Calculated properties

We ran DD-PBE0 on HSE06 geometries on Pt(Si) in 4H-SiC (4H polytype, charge 0, spin 1, on the hexagonal site of Si, about Cs symmetry, nucleus: C with 3 Si at 1.85 to 1.90 Å and 1 Pt at 2.03 Å, 2.03 Å from the atom with the most spin, mean of 2 alike) (remark: the ground state is unsure) and found that its A_iso(¹³C) is 2.84 MHz, its dipolar ¹³C hyperfine coupling constant T (A∥ = a_iso + 2T) is 4.58 MHz and its net spin within the atom's Voronoi cell is 0.136 electrons.
When a vacant O site near the interface of amorphous Al2O3 on bixbyite-phase In2O3(001) (3.1 Å into the amorphous Al2O3 from interface 2, at a site bonded to 3 Al) is calculated with hybrid DFT (HSE06) (remark: one site in one model; not converged with the cell's size; a lower structure may be missing; this method missed its lab check), the effective Hubbard correlation energy U of the defect at charge +1 is -1.40 eV.
We ran r²SCAN+rVV10 on the etch step *GeCl + HCl(g) → *GeCl-Cl + H (on 1 O) (HCl splitting its H-Cl bond; once the site has reacted with 1 HCl) on bare rutile GeO2(110) (1.07 nm² cell) (remark: sensitive to the slab's thickness) and found that its calculated energy gap Eg of the thin slab with its surface states prior to the reaction is 2.31 eV.
We ran RPBE on rescaled r²SCAN geometries on a free-standing (112) slab, 2.28 nm thick, of TiAl3 (I4/mmm) (D022 structure, 10 atomic layers) (remark: not checked against measurements) and found that its per-atom excess energy E_exc vs. bulk (0 K) is 0.121 eV/atom and its excess energy per unit nominal surface area at 0 K is 1.39 J/m².
When Zn(Sn) in rutile SnO2 (charge 0, spin 1, about C2v symmetry) is calculated with hybrid DFT (HSE06) (remark: a lower, rearranged state exists), the spin population summed over all O atoms is 2.04 electrons, the spin population summed over all Sn atoms is -0.03 electrons and the spin population summed over all Zn atoms is -0.01 electrons.
We ran ωB97M(2) with measured sublimation enthalpies on deposition of solid W from gaseous WO2Cl2 and CH3CH(CH3)OH by WO2Cl2 + 3 CH3CH(CH3)OH → W + 3 CH3C(CH3)O + 2 HCl + 2 H2O, with all other species gaseous (remark: the same calculation in ωB97M-V missed its lab check) and found that its 298 K reaction enthalpy is 2.61 eV.
When a C atom (in C2H5; bonded to 2 H and C, and to Al of the surface) of reacted ZnEt2 (split into C2H5Zn (on F) and C2H5 (on Al)) on partially F-terminated AlN(0001) (three F to every four top Al atoms) (coverage 1.00 per nm²) is calculated with r²SCAN+rVV10 (remark: the slab has an unscreened polarization field; other products may be lower), the d(C–H) is 1.09 Å, the r(C-C) is 1.54 Å, the C(adsorbate)-Al(surface) bond distance is 1.99 Å and the vertical position with respect to the top non-H surface atom prior to adsorption is 0.3 Å.
When Be(Ga) in GaAs (charge -1, atom: Ga with 4 As at 2.45 to 2.47 Å, 3.9 Å from the defect) is calculated with DFT (r2SCAN), the net Bader charge on Ga in the ground state is 0.66 e and the shift in the QTAIM atomic charge of Ga from its value in the defect-free crystal is -0.01 e.
We ran harmonic transition-state theory on RPBE//rev-vdW-DF2 on Al–CH3 bond cleavage in Al(acac)(CH3)2* giving Al(acac)(CH3)* + CH3* on Ni(111) (acac: acetylacetonate) (remark: DFT didn't follow the whole path) and found that its base-10 logarithm of the per-site reverse rate constant in s⁻¹ at 300 °C and unit coverages is 4.6 and its log10 of the fraction of gas-phase collisions with the surface that lead to reaction at 300 °C is -20.9.
We ran G0W0@ωB97X-D3(BJ)//ωB97X-D3(BJ) on gaseous HfMeCl (name: chloro(methyl)hafnium) (remark: not checked against measurements) and found that its binding energy of occupied level 7, counted from the highest, with levels of like energy grouped is 24.3 eV.
We ran PBEsol on r²SCAN geometries on Be substituted at the W position in non-crystalline Ta40W35Si25 (mean over sites) (remark: not checked against measurements; a learned potential made the glass; only 2 sites gave a value) and found that its E_sub (vs. bulk Be and bulk W) is 0.21 eV.
We ran hybrid DFT (HSE06) on an Al atom (bonded to 1 F at 1.70 Å and 4 O at 1.82 to 2.03 Å; bonded to the added F; 2.3 Å into the amorphous Al2O3 from the interface) at an As dangling bond (backed by one As, one Ga and one In) with added F (charge -2; at the interface) in a stack of Al2O3-covered, arsenic-terminated In0.5Ga0.5As(001) (remark: one small model of the interface; the alloy is an ordered stand-in; the passivant doesn't stay bonded at the defect; the defect has rebonded away from its first site) and found that its q_IAO(Al) in the ground state is 1.37 e.
We ran rev-vdW-DF2 on the band of the antisymmetric Hf-O stretch of O bonded to three Hf and W (mixed with the Hf-F stretch of F bonded to Hf and W; one mode per cell) at the reacting site after the step O-H* + WF6 → O-WF5* + HF on hydroxyl-terminated monoclinic HfO2(-111) with 2.3 terminal and 2.3 bridged OH per nm² (1.3 nm² cell) (remark: other bonds also changed, which the equation doesn't show; the product may have lower forms) and found that its average bond length for the stretching mode is 2.286 Å.
We ran HSE06-D3(BJ)//r²SCAN+rVV10 on the reaction Sn* + 4 F* + 2 H2O(g) → Sn vacancy + SnF2(OH)2(g) + 2 HF(g) at a top Sn atom (originally bonded to 6 F) on SnF4(001) (1.65 nm² cell) (remark: r2SCAN+rVV10 missed its lab check on which materials etch) and found that its energy change of the overall reaction per etched atom is 4.43 eV.
When the gas-phase silylation TS for MoOCl3 + SiH2Cl2 → MoO(SiHCl2)Cl2 + HCl (doublet path) is calculated with ωB97X-D3(BJ), the H-Cl distance (forming bond) is 1.47 Å and the Mayer bond index for the forming H-Cl bond is 0.52.
When SF6 on bare La2O3(0001) in its hexagonal polymorph (coverage 0.83 per nm², intact) is calculated with r²SCAN+rVV10 (remark: at best metastable, as a reacted form is lower in r2SCAN+rVV10), the net atoms-in-molecules (Bader) charge on the adsorbate is -0.04 e and the vacuum energy level shift on adsorption is -0.13 eV.
We ran hybrid DFT (HSE06) on the O(N)–C(B) center in hexagonal BN (at the measured lattice, charge 0, Cs symmetry, atom: the defect's C, with 2 N as neighbours) and found that its Einstein wavenumber ν̃_E in the stiffest direction with the remaining atoms held fixed is 926 1/cm.
We ran rev-vdW-DF2 on the Si3H8* → SiH3SiH2* + SiH3* step on a mixed Ni/Si-terminated NiSi(111) slab carrying 2.6 co-adsorbed PF3 per nm² (1.16 nm² cell) (remark: this method missed its lab check on clean surfaces' barriers; the layer rearranges into a higher form than its reference, and a lower one may exist; a lower path, on which other bonds change too, may exist) and found that its reverse reaction barrier with respect to separately adsorbed products is 2.38 eV, its transition-state level on the energy profile, with the gas-phase reactant as zero is 0.54 eV and its ETS(covered) − ETS(clean), both relative to the gas phase is 0.61 eV.
When the aqueous oxidation of the Si-Si bond of Si(SiH3)(OH)2-SiH3 (a cluster model of silicon) by HO2⁻ (6 further explicit waters, etchant at 1 mol/L, multistep oxidation) is calculated with ωB97M-V/SMD//B3LYP-D4 (remark: this method missed its lab check; the change with temperature is unreliable), the ΔG‡ at 80 °C (maximum rise in G from the reactants or any prior minimum) is 33.7 kJ/mol and the common logarithm of the transition-state theory (TST) rate per bond per second in 1 molar etchant at 80 °C is 7.9.
We ran DFT (r2SCAN) on an O atom (bonded to 4 In; 2.34 Å from the defect) at interstitial H (charge -1; as a hydroxyl; nearest metals In at 2.6 Å, In at 2.7 Å, In at 2.8 Å, In at 2.8 Å and In at 2.9 Å) in amorphous In2O3 (remark: such values missed their lab check; a learned potential made the glass; metals trap two of the electrons, and in HSE06 such forms are almost never as stable as charge +1; includes a lasting rearrangement of the glass) and found that its ¹⁷O quadrupole coupling constant (C_Q) is 1.86 MHz and its EFG asymmetry parameter η is 0.85.
When the reaction AlH(N(CH3)2)2* → Al(N(CH3)2)2* + H* on Al-terminated Ni2Al3(10-11) is calculated with harmonic transition-state theory on RPBE//rev-vdW-DF2, the log10(kf/s⁻¹) at 200 °C is 3.0, the log10(kf/s⁻¹) at 300 °C is 4.8, the log10(kf/s⁻¹) at 400 °C is 6.1, the base-10 logarithm of the per-site reverse rate constant in s⁻¹ at 300 °C and unit coverages is 7.1 and the log10 of the fraction of gas-phase collisions with the surface that lead to reaction at 300 °C is -0.1.
When interstitial Ta in orthorhombic Sb2Se3 (Pnma) is calculated with r²SCAN+rVV10 with HSE06 band edges (remark: a lower state may be missing; an unsure finite-size correction; unreliable, as a larger cell changes the relaxation energy greatly), the relaxation energy for hole capture in charge state +4 is 0.38 eV and the mean phonon energy ħω for hole capture at q = +4 is 20 meV.
When the reaction Rh(EtCp)(chd)* → Rh(chd)* + (EtCp)* on Rh(111) precovered with 7.6 CO per nm² (1.57 nm² cell, chd: 1,3-cyclohexadiene) is calculated with RPBE//rev-vdW-DF2 (remark: a lower path may have been missed; any barrier to entering the layer is left out; DFT didn't follow the whole path), the transition-state level on the energy profile, with the gas-phase reactant as zero is 1.60 eV.
When C(i) in monoclinic ZrO2 (P2_1/c) (net spin 0 μB at charge +2 and 1 μB at charge +1) is calculated with DD-r²SCAN (remark: one charge is never the lowest (negative U); such values missed their lab check), the ΔE_rel at q = +2, initial geometry q = +1 is 1.68 eV, the S (q = +2, from the q = +1 geometry) is 33, the energy of the effective phonon mode at charge +2, 1D configuration coordinate for the +2/+1 transition is 48 meV, the ΔE_rel at q = +1, initial geometry q = +2 is 1.31 eV, the S (q = +1, from the q = +2 geometry) is 25 and the energy of the effective phonon mode at charge +1, 1D configuration coordinate for the +2/+1 transition is 48 meV.
When an In atom (bonded to 5 O at 2.10 to 2.20 Å) in amorphous In-Zn oxide (In:Zn = 1:3) (defect-free, quenched sample 7) is calculated with LAK on r²SCAN geometries (remark: such values missed their lab check, which had only other elements; a learned potential made the glass), the ¹¹⁵In quadrupole coupling C_Q (eQV_zz/h) is -85 MHz.
We ran RPBE on r²SCAN geometries on Rh(i) in ZrC (Fm-3m) (remark: not checked against measurements; it pushes an atom of C off its site) and found that its Rh defect formation energy (reference: elemental bulk Rh) is 6.08 eV.
We ran hybrid DFT (HSE06) on In on Ge's site next to interstitial H in diamond-cubic Ge (Fd-3m) (in its lowest form at each charge) (remark: it may have changed its form) and found that its change in defect formation energy at +2% biaxial strain in the (001) plane, most favorable orientation, charge state 0 is -260 meV and its formation energy at +1% strain under [110] uniaxial stress relative to the unstrained crystal, charge state 0, energetically most favourable orientation is -72 meV.
We ran RPBE//rev-vdW-DF2 on the reaction RuO4* → RuO3* + O* on Ru/Si-terminated CsCl-type RuSi(110) with 7.2 CH3 per nm² preadsorbed (0.97 nm² cell) (remark: the surface itself rearranges; an adsorbed state may be short-lived; no saddle, and the path may rise further) and found that its peak energy of the proposed reaction pathway with respect to the adsorbed reactant is 0.32 eV.
We ran r²SCAN with semicore states on an O atom (bonded to 1 In and 2 Ga at 1.86 to 2.19 Å) in amorphous In-Ga-Zn-O (In:Ga:Zn = 1:4:1) (defect-free, quenched sample 7) (remark: such values missed their lab check; a learned potential made the glass) and found that its ¹⁷O quadrupole coupling constant (C_Q) is -2.64 MHz.
When the etch step (*N)2(*NH)SiH + HF(g) + H2O(g) → (*N)2SiHF···*NH2 + H2O(g) (HF adding across the Si-N back bond (to *NH), with H2O as the proton's relay) on β-Si3N4(0001) with 6.0 × 10¹⁴ Si-H and 6.0 × 10¹⁴ NH cm⁻² (1.50 nm² cell) is calculated with HSE06-D3(BJ)//r²SCAN+rVV10 with a ωB97M-V cluster correction (remark: not checked against measurements), the total binding energy of the two coadsorbed reactants relative to the free molecules and surface (negative if bound) is -0.92 eV, the reaction energy from separated reactants to separated products is 0.05 eV, the reaction energy before product desorption (relative to isolated reactants) is -0.30 eV and the desorption energy of the gas-phase product is 0.35 eV.
When Ta(CH3O)4(NH2)* → Ta(CH3O)3(NH2)* + CH3O* on the N-terminated ε-TaN(10-11) surface is calculated with optB88-vdW//rev-vdW-DF2 (remark: the same calculation in rev-vdW-DF2 missed its lab check; a bond is so stretched that an adsorbate may be little more than its pieces), the energy barrier for the surface reaction from the adsorbed initial state is 0.04 eV.
When the aqueous conversion of [Te(H2PO4)(OH)3] (seesaw, singlet, ligand bound by 1 phosphoryl O, protonated at phosphoryl O ×2) to [Te(H2PO4)(OH)3(H2O)2] (octahedral, singlet, ligand bound by 1 phosphoryl O, protonated at phosphoryl O ×2) (balanced by liquid water; ligand, in any protonation state: phosphate) is calculated with r²SCAN-D4/SMD//B3LYP-D4 with no outer waters (remark: not checked against measurements), the ΔG⦵ at 25 °C is 13.2 kJ/mol.